DFT results

Within r2SCAN+rVV10 with HSE06 band edges, Sb(0001) on Li2CO3(001) (zabuyelite structure) is found to have a ΦBn of 3.94 eV.

an orthorhombic CaSnO₃(010)/tetragonal K₂HgO₂(001) junction was studied in r2SCAN+rVV10, where its work of separation equals 1.40 J m-2, its d_min (film–substrate) equals 2.31 Å and its interface dipole equals 4.33 eV.

the face-centered cubic Pt(100)/rhombohedral CuInO₂(112̄0) interface was studied in r2SCAN+rVV10 with HSE06 band edges (remark: this method failed a lab check: a barrier's change between two metals on one substrate), where its ΦBn equals 0.733 eV and its ΦBp equals 0.954 eV.

Within r2SCAN+rVV10 with HSE06 band edges, rhombohedral LaAlO₃(0001)/hexagonal WS₂(0001) is found to have a valence band lineup (LaAlO₃ measured from WS₂) of -1.86 eV and a conduction band lineup (LaAlO₃ measured from WS₂) of 1.88 eV.

Within r2SCAN+rVV10, a cubic Co₂MnSi(110)/cubic Cu₃TaSe₄(110) junction is found to have a d_min (film–substrate) of 2.30 Å and an interface dipole of 0.699 eV.

zinc-blende GaAs (F4̄3m, #216) was studied in r2SCAN+rVV10, where its elastic shear modulus equals 48 GPa and its Young modulus equals 118 GPa. Experimentally, it has a shear modulus of 46.6 GPa and a Young's modulus of 123 GPa.

Within r2SCAN+rVV10, a Co2Si-type Ni₂Ge(101)/monoclinic In₆S₇(001) junction is found to have a d_min (film–substrate) of 2.22 Å and an interface dipole of -0.554 eV.

Within r2SCAN+rVV10, a zinc-blende BN(110)/orthorhombic SnWO₄(010) junction is found to have a work of separation of 0.266 J m-2, a d_min (film–substrate) of 2.46 Å and an interface dipole of 0.539 eV.

a NaCl-type InTe(111)/rhombohedral TlErS₂(0001) junction was studied in r2SCAN+rVV10 (remark: this method failed a lab check: work of separation), where its work of separation equals 0.326 J m-2.

Within r2SCAN+rVV10 with HSE06 band edges, P-1 CaGe2O5(010) on Pm-3m SrTiO3(100) is found to have a valence band lineup (CaGe₂O₅ measured from SrTiO₃) of -1.00 eV and a conduction band lineup (CaGe₂O₅ measured from SrTiO₃) of 0.334 eV.

Within r2SCAN+rVV10, an α-B₆O(101̄1)/rhombohedral Ga₂O₃(101̄1) junction, coincidence cell 2 is found to have a work of separation of 3.42 J m-2, a d_min (film–substrate) of 1.40 Å and an interface dipole of -1.54 eV.

ZnS0.3125Se0.6875/Ge on Ge(110) was studied in HSE06 + spin-orbit coupling (remark: this method failed a lab check: barrier for electrons), where its conduction band lineup (Ge measured from ZnS₀.₃₁₂₅Se₀.₆₈₇₅) equals -0.0163 eV.